Calculated properties

Task: estimate the transition-state theory on rev-vdW-DF2//r²SCAN+rVV10 result for the reaction HfCp(NMe2)3 → Hf(C5H5)(NMe2)2* + NMe2* (HfCp(NMe2)3 = (cyclopentadienyl)tris(dimethylamido)hafnium) on HfO₂ (amorphous, bare surface) (1.19 nm² supercell, gas pressure 10 Pa) (remark: this method missed its lab check on sticking probabilities; crowded by its periodic images; one patch of a glass that a learned potential made).
Answer: log10(r_net / s⁻¹) per site at 150 °C, competing reactions neglected 4.1, log10(r_net / s⁻¹) per site at 250 °C, competing reactions neglected 4.1, log10(r_net / s⁻¹) per site at 350 °C, competing reactions neglected 4.0 and log10(r_net / s⁻¹) per site at 450 °C, competing reactions neglected 4.0

Task: estimate the transition-state theory on r²SCAN+rVV10 result for the reaction Ru(tmm)(CO)3 → Ru(tmm)(CO)2* + CO* (Ru(tmm)(CO)3 = tricarbonyl(trimethylenemethane)ruthenium) at a full inhibitor layer of 1,3-diisopropylimidazol-2-ylidene (bound by IiPr → IiPr*; 1.3 per nm²) on pristine Cu(111) (1.48 nm² supercell, gas pressure 10 Pa) (remark: not checked against measurements; from a constrained structure, not a true saddle; the inhibitors move aside, over an unknown barrier; the top may be a constrained point on the way into the layer; with estimated vibrations).
Answer: Arrhenius Ea of the reaction from the adsorbed state at 250 °C 0.81 eV, log10 of the forward prefactor in s⁻¹ at 250 °C, with the adsorbed state as the initial state 12.1, lg(k/s⁻¹) for the reaction starting from the adsorbed state, 250 °C 4.2, log10 of the reverse rate constant in s⁻¹ at 250 °C 2.0 and lg(rf / s⁻¹) per site, reverse reaction excluded, T = 250 °C -5.6